Calculated properties

formula & space group & system & theory & computed band gap [eV] \\
\hline
Be$_3$K$_2$S$_4$ & P-4m2 & - & hybrid DFT (HSE06) & 3.35 \\
TaPbF$_7$ & P2$_1$ & - & hybrid DFT (HSE06) & 5.88 \\
Al$_3$Os & P6$_3$/mmc & - & DFT (r2SCAN) & 0.00 \\
OsMg$_2$H$_6$ & P-3m1 & - & hybrid DFT (HSE06) & 4.12 \\
Hg$_2$CuTi & Fm-3m & without spin polarization & DFT (r2SCAN) & 0.00 \\
PaCsO$_3$ & Cmmm & - & hybrid DFT (HSE06) & 4.85 \\
TlAcSi & Imma & - & DFT (r2SCAN) & 0.00 \\
ZrReGe & P-62m & - & DFT (r2SCAN) & 0.00 \\
AuPtZr & Cmcm & - & r²SCAN+rVV10 & 0.00 \\
AuReHf$_2$ & Fm-3m & - & r²SCAN+rVV10 & 0.00 \\
AlLuO$_3$ & R3c & - & DD-r²SCANH with spin-orbit coupling & 8.41 \\
ScRbO$_2$ & R-3m & - & GW (G0W0 from r²SCAN) & 5.78 \\